Computed values

[r²SCAN] LuPdAl (No. 62): density = 9.06 g/cm³, energy above competing phases = -51 meV/atom, cohesive energy = 4.92 eV/atom, states at Fermi level = 0.38 per eV per atom
[r²SCAN] YNi4Si (No. 191): density = 7.21 g/cm³, energy above competing phases = 85 meV/atom, cohesive energy = 5.07 eV/atom, states at Fermi level = 0.58 per eV per atom
[r2SCAN+rVV10] Pb5S4Br2 (No. 12): density = 6.79 g/cm³, energy above competing phases = 28 meV/atom, cohesive energy = 3.55 eV/atom
[r2SCAN+rVV10] AgBiOI2 (No. 11): density = 7.03 g/cm³, energy above competing phases = 15 meV/atom, cohesive energy = 3.05 eV/atom
[r²SCAN] fluorite-type MgH2: density = 1.65 g/cm³, cohesive energy = 2.28 eV/atom, states at Fermi level = 0.058 per eV per atom [observed: MgH2 (P42/mnm): density 1.45 g/cm³, cohesive energy 658.3 kJ/mol (enthalpy of atomisation at 298 K)]
[r²SCAN] Cu2VO3(PO4) (No. 8): density = 4.04 g/cm³, cohesive energy = 5.09 eV/atom
[GGA-PBE] BaMnAgSb2 (No. 119): density = 6.51 g/cm³, energy above competing phases = 80 meV/atom, cohesive energy = 3.14 eV/atom, states at Fermi level = 0.27 per eV per atom
[r²SCAN] Li2UMo2O10 (No. 2): density = 4.40 g/cm³, energy above competing phases = -2 meV/atom, cohesive energy = 5.73 eV/atom
[r2SCAN+U+rVV10] tetragonal perovskite KCrF3: density = 3.41 g/cm³, energy above competing phases = 49 meV/atom
[r²SCAN] LiCdBO3 (No. 174): density = 4.56 g/cm³, energy above competing phases = -19 meV/atom, cohesive energy = 5.04 eV/atom [observed: density 4.5 g/cm³ (hexagonal, single crystal)]
[r²SCAN] Cu4TiSe4 (No. 111): density = 5.58 g/cm³, energy above competing phases = 13 meV/atom, cohesive energy = 3.95 eV/atom
[GGA-PBE] MnP2O6 (No. 98): density = 1.30 g/cm³, energy above competing phases = 40 meV/atom, cohesive energy = 5.25 eV/atom [observed: MnP2O6 (amorphous): density 2.92 g/cm³ (melt-quenched glass)]